- a single Mo adatom on Cu(111) with Mo in a quarter of its top layer: transition-state theory on RPBE with PBEsol's prefactor (remark: not checked against measurements; functionals disagree on its spin; the added element's arrangement is assumed; the prefactor is assumed, and may be tenfold off) per-path rate constant for adatom exchange with a surface atom at 25 °C 51 s⁻¹, per-path rate constant for adatom exchange with a surface atom at 100 °C 8200 s⁻¹, per-path rate constant for adatom exchange with a surface atom at 250 °C 2.7e+06 s⁻¹, per-path rate constant for adatom exchange with a surface atom at 400 °C 6.7e+07 s⁻¹
- single adatom of Mo on Al(111) with one quarter of its top-layer sites taken by Ge: transition-state theory on r2SCAN+rVV10 (remark: not checked against measurements; the adatom is metastable, as it's lower once it enters or rearranges the surface; functionals disagree on its spin; the added element's arrangement is assumed; the prefactor is assumed, and may be tenfold off; only a scale, as the barrier is under 3 kT) per-path rate constant for adatom exchange with a surface atom at 25 °C 7.6e+11 s⁻¹, per-path rate constant for adatom exchange with a surface atom at 100 °C 1.5e+12 s⁻¹, per-path rate constant for adatom exchange with a surface atom at 250 °C 3.3e+12 s⁻¹, per-path rate constant for adatom exchange with a surface atom at 400 °C 5.5e+12 s⁻¹